Computed values

hexagonal CdTe by SevenNet-l3i5 (machine-learned potential) => heat of formation -0.47 eV atom⁻¹ [measured: CdTe (ZnS type, F-43m): formation enthalpy = -24.33 kcal/mol (298 K)]
wurtzite CdO [P6_3mc] by GGA-PBEsol => heat of formation -1.01 eV atom⁻¹ [measured: CdO (monteponite, Fm-3m): formation enthalpy = -61.7 kcal/mol (298 K)]
Pt2GeSi [P21/m] by GGA-PBEsol => heat of formation -0.62 eV atom⁻¹
In9Al2GaTe3Se9 [P31m] by r2SCAN+D3(BJ)-ATM+SOC (remark: doubtful: it includes the strain energy of another functional's geometry) => heat of formation -0.60 eV atom⁻¹
Pb2FeTaO6 [Fm-3m] by GGA-PBEsol (remark: not the ground state) => heat of formation -1.81 eV atom⁻¹
WPb2 [P6222] by GGA-PBE (remark: doubtful: it includes the strain energy of another functional's geometry) => heat of formation 1.16 eV atom⁻¹
Mg2TiGeO6 [R3] by GGA-PBE => heat of formation -2.50 eV atom⁻¹
GeC [P-6m2] by rSCAN (remark: doubtful: it includes the strain energy of another functional's geometry) => heat of formation 0.80 eV atom⁻¹
Hf5Nb3C8 [P4/mmm] by r²SCAN (remark: doubtful: it includes the strain energy of another functional's geometry) => heat of formation -0.96 eV atom⁻¹
GaPN2O [Cm] by GGA-PBEsol => heat of formation -0.94 eV atom⁻¹
2H-WSSe by PET-OMAD-S+D3(BJ) (machine-learned potential) => heat of formation -0.80 eV atom⁻¹
CaZn2Sb2 [P-3m1] by LDA => heat of formation -0.45 eV atom⁻¹
Ga2In6SbAs7 [Amm2] by PET-OMat-S+D3(BJ) (machine-learned potential) => heat of formation -0.17 eV atom⁻¹
Ga2AlAs2Sb [Pmn21] by PET-OMAD-S (machine-learned potential) => heat of formation -0.26 eV atom⁻¹
WS3 [P4/ncc], two-dimensional structure, 1-layer-thick film by PET-OMAD-S+D3(BJ) (machine-learned potential) => heat of formation -0.20 eV atom⁻¹
La2AgCuSi2 [P-6m2] by RPBE (remark: doubtful: it includes the strain energy of another functional's geometry) => heat of formation -0.49 eV atom⁻¹